At the anisotropic Eliashberg theory in PBEsol level, AlGaLi (space group Cmmm) shows a superconducting critical temperature T$_c$ (anisotropic Migdal–Eliashberg) of 1.5 K.
According to anisotropic Eliashberg theory in PBEsol, InNbTi$_2$ (space group Fm$\bar{3}$m) has a superconducting critical temperature T$_c$ (anisotropic Migdal–Eliashberg) of 0.4 K.
At the anisotropic Eliashberg theory in PBEsol level, AsBaPt (space group P6$_3$/mmc) shows a superconducting critical temperature T$_c$ (anisotropic Migdal–Eliashberg) of 6.4 K.
At the anisotropic Eliashberg theory in PBEsol level, Sn$_2$Sr (space group Imma) shows a superconducting critical temperature T$_c$ (anisotropic Migdal–Eliashberg) of 2.8 K.
At the anisotropic Eliashberg theory in PBEsol level, CuSb$_3$Zr$_2$ (space group P$\bar{4}$m2) shows a superconducting critical temperature T$_c$ (anisotropic Migdal–Eliashberg) of 0.6 K.
At the anisotropic Eliashberg theory in PBEsol level, tungsten aluminum boride MAB phase shows a superconducting critical temperature T$_c$ (anisotropic Migdal–Eliashberg) of 0.0 K.